Calculated properties

Calculations on a substrate-free Hf₀.₅Zr₀.₅O₂ film 5 cation layers thick, cut parallel to the (211) plane of the antipolar Pbca crystal (indexed on a 10.0 × 5.2 × 5.1 Å cell, Hf and Zr in alternate planes, at +3% biaxial strain, bare) with r2SCAN+rVV10 (remark: not checked against measurements; it may have no barrier to the lower form; only metastable) yield a CN_eff (cation layer 1 from the higher-E_vac side) of 5.2, a CN_eff (cation layer 2 from the higher-E_vac side) of 6.7, a CN_eff (cation layer 3 from the higher-E_vac side) of 6.8, a CN_eff (cation layer 4 from the higher-E_vac side) of 6.7 and a CN_eff (cation layer 5 from the higher-E_vac side) of 5.3. Calculations on MoO2(acac)2 adsorbed on Mo(110) precovered with 5.7 CH3 per nm² (1.75 nm² cell, acac: acetylacetonate) with r2SCAN+rVV10//rev-vdW-DF2 (remark: the same calculation in rev-vdW-DF2 missed its lab check on clean surfaces; an adsorbed state may be short-lived) yield a change in adsorption energy relative to the clean surface (positive = weaker binding) of 2.33 eV. Calculations on the reaction O-H* + Si2H6 → O-SiH3* + SiH4 (first ligand exchange) on hydroxylated monoclinic-phase HfO₂(1̄11) at 2.3 terminal plus 2.3 bridging OH per nm² (1.31 nm² cell) with HSE06-D3(BJ)//r2SCAN+rVV10 (remark: not checked against measurements) yield a ΔE_ads of the pre-reaction complex (negative when bound) of -0.87 eV, a ΔE from infinitely separated reactants to infinitely separated products of -1.21 eV, a net energy change from isolated reactants to isolated products at the most favorable site examined of -1.42 eV, a relative energy of the adsorbed product state before desorption (separated reactants = 0) of -1.73 eV and an E_des of the gas-phase product of 0.52 eV. With a collision-limit estimate on CCSD(T)//PBE0-D3(BJ), we obtain for the gas-phase reaction Cu(MeCp) → Cu + MeCp (remark: not checked against measurements; the program warned about an electronic state) an upper-limit estimate of log10(k∞ / s⁻¹) at T = 200 °C of -10.4, an upper-limit estimate of log10(k∞ / s⁻¹) at T = 300 °C of -5.7 and an upper-limit estimate of log10(k∞ / s⁻¹) at T = 400 °C of -2.3. With r2SCAN ΔSCF on r2SCAN+rVV10 geometries, we obtain for a surface Si atom (bonded to 4 N, and to O of the adsorbate; 1.6 Å below the adsorbate-free surface's top heavy atom) beside intact adsorbed MeOH on a-Si₃N₄ carrying 4.3 F and 4.3 NH per square nanometre (coverage 0.86 per nm²) (remark: its lab check passed, but had no case like this; one small patch, and a learned potential made the glass; the surface is metastable, as it has a lower form) a Si 2p3/2 core ionization energy (relative to the vacuum level of the surface with no adsorbate, calibrated using one experimental peak) of 107.14 eV, a Si 2p3/2 relative binding energy (substrate line set to zero) of 0.12 eV, a Si 2p3/2 initial-state shift vs. the substrate line of 0.07 eV and a final-state (screening) contribution to the Si 2p3/2 binding energy shift from the substrate line of 0.05 eV. Calculations on the loss of one H atom from adsorbed CH₂CCH₂ to the Co(0001) surface, leaving CH₂CCH* and H* with optB88-vdW//rev-vdW-DF2 (remark: not checked against measurements; the program warned about an electronic state) yield a ΔE of reaction with adsorbates at infinite separation of -0.64 eV. Calculations on a C atom (bonded to 6 Ta at 2.18 to 2.24 Å; 3.1 Å from the defect's centre; 2.2 Å into the electrode from the electrode's outer plane) at a C vacancy (4.4 Å into the electrode from the electrode's outer plane) in a stack of TaC(001)/m-HfO₂(001)/TaC(001) stack with r2SCAN ΔSCF (remark: atoms' shifts narrowly missed their lab check; one small model of the interface; the stack has a lower, rebuilt form) yield a C 1s core-level shift (CLS) referenced to the same atom in the defect-free cell of 0.14 eV. Calculations on the reaction Se-Se + H2O → Se-OH + H-Se of one molecule with one Se-Se bond in a-As₂Se₃ (at one 2.36 Å bond picked for a low product, with the attacked Se bonded to 1 Se and 1 As, and the leaving Se to 1 Se and 1 As at an angle of 108° to the bond, at the transition state) with r2SCAN+rVV10 (remark: a learned potential made the glass; other bonds change too; the highest of 2 saddles; a higher saddle may lie on the way) yield an atoms-in-molecules (AIM) charge on the Se undergoing attack of -0.13 e, a Bader charge on the leaving Se atom of -0.02 e, a Bader charge of the oxygen from the molecule of -1.19 e and a Bader charge of the transferred hydrogen of 0.22 e. With HSE06 (relaxed in HSE06), we obtain for interstitial oxygen in low-density amorphous InGaZnO₄ (4.75 g/cm³) (at a site where it rests at charge 0 as a peroxide ion, with O bonded to Ga at 1.90 Å, In at 2.28 Å, and O bonded to Zn at 2.15 Å, In at 2.25 Å, In at 2.26 Å) (remark: a learned potential made the glass; not checked against measurements, and a related check on crystals missed; the RPA puts such levels lower in energy; one site in one model; includes a lasting rearrangement of the glass) a transition level (2-/0) below Ec of 1.35 eV. Calculations on Al on In's site next to Mg on In's site in bixbyite In2O3 (space group Ia-3) (charge 0, spin 1/2, on the In site with 6 O at a mean 2.18 Å and the In site with 6 O at a mean 2.19 Å, about C1 symmetry, nucleus: Mg with 5 O at 2.01 to 2.28 Å, part of the defect, 2.6 Å from the atom with the most spin) with PBEsol on HSE06 geometries (remark: a lower, rearranged state exists) yield a magnesium-25 quadrupole coupling constant eQV_zz/h of -7.77 MHz and a ∫(ρ↑ − ρ↓) dV over the atom's Voronoi cell of -0.001 electrons. Calculations on a ferroelectric Pca2_1 Hf₀.₅Zr₀.₅O₂(001) film sandwiched between O-terminated RuO₂(100) electrodes under short-circuit conditions (8 cation planes thick, ordered alloy, rutile RuO2 strained to fit the film, abrupt single-domain model, polarization counted from cubic fluorite, with 1/2 O removed and 1/2 F added for each outermost cation at its top interface, polarized away from the top interface) with TASK on r2SCAN+rVV10 geometries (remark: not checked against measurements; sensitive to spin) yield an out-of-plane electric field Ez inside the film (negative if antiparallel to P) of -7.1 MV/cm. Calculations on an O atom (bonded to 1 Ga and 3 Zn; 2.97 Å from the defect) at an O vacancy holding two H (charge +2; as one H on metal and a hydroxyl; the missing O was bonded to 1 Ga and 3 Zn; nearest metals Ga at 1.8 Å, Zn at 1.9 Å, Zn at 2.5 Å, Ga at 3.2 Å and Zn at 3.2 Å) in amorphous Ga-Zn oxide (Ga:Zn = 1:5) with LAK on r2SCAN geometries (remark: such values missed their lab check; a learned potential made the glass) yield a ¹⁷O quadrupole coupling constant (C_Q) of 3.63 MHz. With rev-vdW-DF2, we obtain for the band of the skeletal bend at CH bonded to two C (mixed with the bend of CH bonded to two C; the higher in wavenumber of 2 such; one mode per cell) at the reacting site after the step RuCp2 → Ru(C5H5)* + C5H5* on pristine Al(111) (1.1 nm² cell) (remark: such values missed their lab check in r2SCAN+rVV10; the product may have lower forms) a band position (harmonic approximation) of 809 cm⁻¹. Calculations on a Ga atom (bonded to 4 O; 3.88 Å from the defect) at an O vacancy (charge 0; the missing O was bonded to 4 In; nearest metals In at 2.0 Å, In at 2.1 Å, In at 2.2 Å, In at 2.6 Å and Ga at 3.5 Å) in a-InGaZnO (In:Ga:Zn = 3:1:2) with r²SCAN (remark: not checked against measurements; a learned potential made the glass; includes a lasting rearrangement of the glass; with the core hole its sign may differ) yield a Ga 1s binding energy shift without final-state effects, relative to the Ga average in the defect-free film of -0.14 eV and an initial-state contribution to the Ga 1s binding energy shift, referenced to the same atom with no defect present of 0.06 eV. With LAK on r2SCAN geometries, we obtain for a Zn atom (bonded to 4 O and 1 H; to 4 O without the defect; 1.77 Å from the defect) at an O vacancy holding one H (charge -1; as H on metal; the missing O was bonded to 1 In, 1 Ga and 2 Zn; nearest metals Ga at 1.8 Å, Zn at 2.1 Å, In at 2.4 Å, Zn at 2.7 Å and Ga at 3.2 Å) in amorphous In-Ga-Zn oxide (In:Ga:Zn = 3:2:1) (remark: such values missed their lab check; a learned potential made the glass; it may ionize in a larger cell; metals trap two of the electrons, and in HSE06 such forms are almost never as stable as charge +1) a ⁶⁷Zn NMR quadrupolar coupling parameter C_Q of -19.4 MHz. Calculations on a C atom (in a molecule with no bond to the surface; bonded to H, 2 C and Hf; one of 10 alike) of intact adsorbed HfCp2Me2 on α-cristobalite SiO₂(101) surface with 4.9 single silanol groups per nm² (coverage 0.61 per nm²) with r2SCAN ΔSCF on r2SCAN+rVV10 geometries (remark: its lab check passed, but had no case like this) yield a C 1s core ionization energy (relative to the vacuum level of the surface with no adsorbate, calibrated using one experimental peak) of 289.77 eV. Calculations on an α-In2Se3-type monolayer of AlInSSe2 (Se-Al-S-In-Se from the bottom) (the polar form is the one with its fourfold metal below, uniform polarization reversal at fixed lattice, starting with the fourfold metal below and sixfold above, s is the path length over all atoms) with r2SCAN+rVV10 (remark: not checked against measurements) yield an electrostatic potential difference Δφ at reaction coordinate s = 2.34 Å, vacuum above minus below of -0.08 V, an electrostatic potential difference Δφ at reaction coordinate s = 2.63 Å, vacuum above minus below of 0.45 V, an electrostatic potential difference Δφ at reaction coordinate s = 3.03 Å, vacuum above minus below of 1.14 V, an electrostatic potential difference Δφ at reaction coordinate s = 3.44 Å, vacuum above minus below of 1.45 V, an electrostatic potential difference Δφ at reaction coordinate s = 3.82 Å, vacuum above minus below of 1.60 V and an electrostatic potential difference Δφ at reaction coordinate s = 4.16 Å, vacuum above minus below of 1.71 V. Calculations on N replacing O near the interface of SiO₂ on the polar GaN surfaces (6.0 Å into the amorphous SiO2 from interface 2, the N face, (000-1), of GaN against SiO2, at a site bonded to 2 Si) with TASK (remark: one site in one model; shallow levels aren't counted; includes a wider rearrangement of the stack; a more oxidized form may be more stable) yield an energetically favoured charge state with EF at the top of the GaN valence band of 3 e and a favored charge state under n-type-limit conditions, EF = EC of GaN of -1 e. Calculations on Be/Zr co-doped zinc-blende AlN (25% Be and 25% Zr, as fractions of cation sites) (stress-free, one quasi-random Al24Be12Zr12N48 cell) with GGA-PBEsol (remark: the same calculation in HSE06 missed its lab check) yield a theoretical band gap Eg (counting any defect levels) of 1.9 eV. With HSE, we obtain for a defect pair of a substitutional S dopant and a substitutional Bi dopant in diamond cubic Si (net spin 0 μB at charge +1 and 1 μB at charge 0) (remark: it has rearranged away from the named sites) a donor level (0/+) above Ev of 1.04 eV and a donor ionization energy (0/+) of 0.10 eV. With RPBE, we obtain for HfSi₂ (space group Cmcm, No. 63) (C49 structure, axes c < a < b, in shear on (010) along [001], other stresses relaxed) a τ_true at shear strain γ = 19.2% of 13.4 GPa and a τ_true at shear strain γ = 21% of 12.6 GPa. Calculations on the (100) facet of NiSi₂ (space group Fm3̄m, No. 225) (fluorite-type structure, 16.2 Å slab, with a stepped cut in a cell of 5.38 × 5.38 Å, for the Si atom 0.89 Å below the outermost atom) with r²SCAN yield a QTAIM atomic charge of 0.30 e and a d_min(Si-Ni) of 2.218 angstrom. With ωB97M-V/SMD//B3LYP-D4 with no outer waters, we obtain for the aqueous conversion of [Ge(C6H5O7)]⁻ (distorted trigonal pyramidal, singlet, ligand bound by 1 alcohol O and 2 carboxyl O, protonated at carboxyl O) to [Ge(C6H6O7)(OH)]⁻ (trigonal pyramidal, singlet, ligand bound by 1 alcohol O and 1 carboxyl O, protonated at carboxyl O ×2) (balanced by liquid water; ligand, in any protonation state: citrate) (remark: not checked against measurements) a standard Gibbs free energy change at 25 °C of 23.8 kJ mol⁻¹. With rev-vdW-DF2//r2SCAN+rVV10, we obtain for the reaction Cu(PMe3)2* + Br* → Cu vacancy + CuBr(PMe3)2(g) at a top Cu atom (originally bonded to 3 Br) on CuBr(110) (1.78 nm² cell) (remark: not checked against measurements; a state may be metastable; the whole slab distorted, so it may not be the real surface) an E_des of the etch product of 1.76 eV. With HSE06 on r2SCAN geometries, we obtain for an O atom (of a hydroxyl; neighbours Ga at 1.89 Å (which has 4 O), Ga at 2.05 Å (5 O); H at 0.985 Å; 0.99 Å from the defect) at interstitial H (charge -1; as a hydroxyl; nearest metals Ga at 2.3 Å, Ga at 2.3 Å, Ga at 2.4 Å, Ga at 2.5 Å and Ga at 2.9 Å) in amorphous Ga₂O₃ (remark: such values missed their lab check; a learned potential made the glass; metals trap two of the electrons; includes a lasting rearrangement of the glass; the sign means little, as η is near 1) a ¹⁷O quadrupole coupling constant (C_Q) of 5.55 MHz and an asymmetry ηQ of the quadrupole coupling tensor of 0.81. Calculations on O vacancy in amorphous Ga–Zn–O with a cation ratio Ga:Zn of 2:1 (mean over sites) with DD-PBE0 + transition-state theory with r2SCAN prefactors (remark: a learned potential made the glass; not checked against measurements) yield a log10 of the vacancy jump rate in Hz at 100 °C, lowest-barrier jump, charge state +2 of 2.3. With RPBE//rev-vdW-DF2, we obtain for the reaction HCOOH* → HCOO* + H* on Ru(101̄5) precovered with 0.6 p-cymene per nm² (1.69 nm² cell, cymene: p-cymene) (remark: the search may have missed a lower arrangement of the layer) a reverse barrier height, Eb,rev, from products at infinite separation on the surface of 1.95 eV. Calculations on a defect pair of the O vacancy and a Ga substitutional on Al in theta-Al₂O₃ (charge -1, spin 1/2, on the Al site with 4 O at a mean 1.77 Å and the O site with 3 Al at a mean 1.79 Å, about C1 symmetry, nucleus: Ga with 3 O at 1.91 to 1.99 Å and 1 Al at 2.42 Å, part of the defect, 3.11 Å from the atom with the most spin) with HSE (remark: the isotropic part lacks core polarization) yield a ⁶⁹Ga isotropic hyperfine coupling of 1951 MHz and a dipolar hyperfine coupling T(⁶⁹Ga) (A∥ = A_iso + 2T) of 40.6 MHz. With harmonic transition-state theory on RPBE//rev-vdW-DF2, we obtain for the reaction AlCl3* → AlCl2* + Cl* on Al-terminated γ-TiAl(110) precovered with 3.7 CH3CH(CH3)O per nm² (1.37 nm² cell) (remark: the layer rearranges into a higher form than its reference, and a lower one may exist; the search may have missed a lower arrangement of the layer; any barrier to entering the layer is left out; no saddle, as the path falls straight to the products; may be too fast, as any rise to the separated fragments isn't counted) a log10 γ (reaction probability per gas-phase collision with the surface, no blocking by the layer, 300 °C) of -11.6. With ωB97X-D3(BJ), we obtain for the oxidative addition Pt(CH₃)₂(CO)(g) + SiH₂Cl₂(g) → PtH(SiHCl₂)(CH₃)₂(CO)(g) (remark: the bond is only partly broken in the product) a q(Pt) (Hirshfeld, product) of 0.31 e. Calculations on volume diffusion of gold in iridium with GGA-PBEsol (remark: the same calculation in r2SCAN missed its lab check) yield an energy of Au in the substitutional position above its ground-state configuration there of 0.00 eV and an energy difference between the substitutional Au–vacancy pair on Ir sites and the most stable state of Au there of 1.57 eV. With r2SCAN molecular dynamics, we obtain for a recoiling Ga atom in InGaAs2 (CuAu-ordered zinc blende structure, bonded to 4 As, 144-atom cell at 0 K, kicked about 3° off [100], 51° from pointing at a bonded neighbour, on a line that passes 1.9 Å from the As atom 4.5 Å ahead) (remark: not checked against measurements; from the kinematics of one head-on collision with a free atom) a threshold H ion energy for any lasting displacement damage of 292 eV, a threshold He ion energy for any lasting displacement damage of 79.9 eV, a threshold B ion energy for any lasting displacement damage of 35.3 eV, a threshold F ion energy for any lasting displacement damage of 24.4 eV, a threshold Ar ion energy for any lasting displacement damage of 17.7 eV and a threshold As ion energy for any lasting displacement damage of 16.4 eV.